Within SevenNet-0 (machine-learned potential), PdCu<sub>4</sub>In [F-43m, No. 216] is found to have a bulk modulus of 131 GPa.

Ga<sub>4</sub>NAs<sub>2</sub>Sb [I-42m, No. 121] was studied in HSE06, where its computed band gap equals 0.99 eV.

RbRhS<sub>2</sub> [R3m, No. 160] was studied in MS1, where its energy of formation equals -0.80 eV/atom.

Within PBEsol, ordered Sn<sub>0.1</sub>Si<sub>0.9</sub> [Imm2, No. 44] is found to have a bulk modulus of 86 GPa.

Li<sub>2</sub>AuCu<sub>3</sub> [P4/mmm, No. 123] was studied in optPBE-vdW, where its computed band gap equals 0.00 eV.

Within PBEsol, CuHg<sub>2</sub>AlSe<sub>4</sub> [I-4, No. 82] (remark: without LO-TO splitting) is found to have a top optical phonon of 346 cm-1.

Within HSE06, Co<sub>2</sub>AlSi<sub>2</sub> [P-3m1, No. 164] (biaxial ε<sub>∥</sub> = -0.75%, (10-10) plane) is found to have a computed band gap of 0.00 eV.

Within SevenNet-0 (machine-learned potential), NiZnSi [P4<sub>2</sub>/mmc, No. 131] (remark: without LO-TO splitting) is found to have a top optical phonon of 312 cm-1.

Within PET-MAD-S 1.6 (machine-learned potential), Ge5HfN8 [R-3m] is found to have a shear modulus (Hill average) of 151.3 GPa, a Young's modulus (Hill average) of 371.4 GPa, an elastic constant C11 of 463.3 GPa, an elastic constant C12 of 131.2 GPa, an elastic constant C13 of 103.6 GPa and an elastic constant C33 of 440.5 GPa.

BaMg<sub>2</sub>As<sub>2</sub>O<sub>8</sub> [R-3, No. 148] (at p = 1.5 GPa) was studied in r2SCAN+D4, where its static permittivity equals 8.9.

Ca<sub>6</sub>TiS<sub>8</sub> [Fm-3m, No. 225] was studied in PBEsol, where its static permittivity equals 16.1.

BaRu<sub>2</sub>GeP [I4mm, No. 107] was studied in PBEsol, where its volume equals 19.6 Å³/atom.

Within HSE06, Co<sub>3</sub>PtMn<sub>4</sub> [Im-3m, No. 229] (remark: doubtful) is found to have a volume of 14.4 Å³/atom.

Within PET-MAD-S 1.6 (machine-learned potential), BiScO<sub>3</sub> [R3c, No. 161] is found to have a mean lattice thermal conductivity at 300 K of 3.553 W/(m K), a lattice thermal conductivity across the c axis at 300 K of 3.656 W/(m K), a lattice thermal conductivity along the c axis at 300 K of 3.348 W/(m K) and a mean lattice thermal conductivity at 300 K with a single isotope of each element of 3.554 W/(m K).

Within TASK, In<sub>2</sub>GaTeSe<sub>2</sub> [P3m1, No. 156] (+1.6% axial strain in the [11-20] direction) is found to have a computed smallest direct gap of 0.831 eV.

Within r2SCAN, Ti3Cu4Ga2 [P-62m] is found to have a volume of 14.1 Å³/atom.

CaPtSi2 [P63/mmc] was studied in r2SCAN, where its density equals 6.483 g/cm³, its mean distance to the nearest neighbour equals 2.599 Å, its lattice constant a equals 4.072 Å, its lattice constant c equals 10.39 Å and its mean distance from the Pt site to its 6 nearest neighbours equals 2.468 Å.

TaTiW8 [P-1] was studied in BEEF-vdW, where its volume equals 16.3 Å³/atom.

Mg2ScZrAu2Ag2 [P-4m2] was studied in HSE06, where its computed band gap equals 0.00 eV.

Nb<sub>2</sub>CrCu [Fm-3m, No. 225] was studied in r2SCAN-L (remark: doubtful), where its mean Fermi velocity equals 3.314 10⁵ m/s.

Li<sub>2</sub>AgAuHfS<sub>4</sub> [I222, No. 23] was studied in PBEsol, where its bulk modulus equals 35 GPa.

Within PET-OMAD-S (machine-learned potential), AgAuGa<sub>4</sub> [P4/mmm, No. 123] is found to have a highest zone-centre vibration of the computed cell of 188.2 cm⁻¹.

LiNa<sub>2</sub>CuO<sub>2</sub> [I4/mmm, No. 139] was studied in r2SCAN (remark: without LO-TO splitting), where its top optical phonon equals 787 cm-1.

Within HSE06, Ba<sub>2</sub>Ag<sub>3</sub>In [Cm, No. 8] is found to have a density of states within about 0.2 eV of the Fermi level of 0.497 states/eV per atom.

Within PET-MAD-S 1.6 (machine-learned potential), ordered In<sub>0.6</sub>Al<sub>0.4</sub>P<sub>0.8</sub>As<sub>0.2</sub> [R3m, No. 160] (remark: without LO-TO splitting) is found to have a top optical phonon of 444 cm-1.

Within evGW0@r2SCAN, BeZn3Se3Te [R3m] is found to have a computed smallest direct gap of 2.227 eV.

Mg<sub>2</sub>LaYNi<sub>4</sub>Ga<sub>4</sub> [C2/m, No. 12] was studied in PET-OMat-S (machine-learned potential), where its transverse speed of sound in a polycrystal equals 2.377 km/s and its elastic Debye temperature equals 304.9 K.

LaScZn<sub>2</sub> [P4/mmm, No. 123] was studied in PET-OMat-S (machine-learned potential) (remark: without LO-TO splitting), where its top optical phonon equals 180 cm-1.

CsCuC<sub>2</sub> [P4/mmm, No. 123] was studied in AFQMC, where its cohesive energy equals 4.669 eV/atom.

Within PBEsol, SnGe5C2 [R3m] (-1.5% biaxial strain in the (0001) plane) (remark: without LO-TO splitting) is found to have a top optical phonon of 870 cm-1.

Within HSE06, Ta<sub>2</sub>TiC<sub>3</sub> [I4/mmm, No. 139] (remark: doubtful: it includes the strain energy of another functional's geometry) is found to have an energy of formation of -0.87 eV/atom.

Within HSE03, SrIr2Si2 [I4/mmm] (remark: without LO-TO splitting) is found to have a top optical phonon of 403 cm-1.